Calculated properties

crystal, space group, system, functional, remark, E_f [eV]
ordered Cd0.5Zn0.5Se, R3m, "neutral missing Se atom (next to 1 Cd and 3 Zn), +2% biaxial strain in the (0001) plane (cubic {111}), 28-atom supercell, referenced to the pure elements", r2SCAN, doubtful: it includes the strain energy of another functional's geometry, 3.41